Calculated properties

LiF2 (P-1, no. 2) by PBEsol → ε(0) 13.3